Task: estimate the HSE06 (partly with r2SCAN force constants) + T-matrix and Boltzmann transport result for a niobium dopant on a carbon site (NbC) in zinc-blende silicon carbide (charge +3, Nb relaxed off the site, like an interstitial beside a vacancy, no free-carrier scattering, 1e20 defects/cm³) (remark: the same calculation in r2SCAN missed its lab check on dopants that give free carriers; the defect's scattering is probably a little low; may not be converged in the phonon mesh).
Answer: phonon thermal conductivity at 200 K 212 W m-1 K-1, phonon thermal conductivity at 400 K 129 W m-1 K-1 and phonon thermal conductivity at 600 K 97.5 W m-1 K-1